Computed values

lead impurity at the CSL Σ9 (221)[1-10] symmetric tilt boundary in fcc gold, optimal segregation site, A = 0.77 nm² per solute atom by r²SCAN → shortest Pb–Au interatomic distance involving the solute 2.79 Å, Bader charge of solute Pb 0.79 e, Voronoi polyhedral volume of the Pb solute atom 21.1 Å³